Simulation summary

Q: What does PET-MAD-S 1.6+D3(BJ) (machine-learned potential) give for WAsBr in P6_3mc?
A: The average volume per atom is 20.8 Å3/atom.

Q: What does DFT (PBEsol) give for a (100) slab of Co3Pd4 in C2/m (10.5 Å film)?
A: The net magnetic moment μ is 1.02 μB/atom.

Q: What does DFT (PBE) give for a sheet of BiSb3Se6?
A: The IP is 5.46 eV.

Q: What does DFT (PBE) give for Cs2ClBr in R-3m?
A: The average volume per atom is 47.3 Å3/atom.